Simulation summary

When CoMo₂Nb₂Ti [I4/mmm, #139] is calculated with r2SCAN+rVV10, the density of states within about 0.4 eV of the Fermi level is 0.807 states/eV per atom and the energy of mixing from Ti3Mo2Co and Nb3Mo2Co in the P4/mmm structure is -30.30 meV/atom.